DFT results

DFT-HSE06 run on LaAg2HgSi (I4mm) finished: formation energy = -0.36 eV per atom
DFT-r2SCAN run on Ca2AsF (Pmmn, #59) finished: formation energy = -2.43 eV per atom
SevenNet-l3i5 (machine-learned potential) run on CoPt2Ni (P2/m) finished: formation energy = -0.04 eV per atom
vdW-DF3-opt1 run on LaPd2Au (P4/mmm, #123) finished: formation energy = -0.73 eV per atom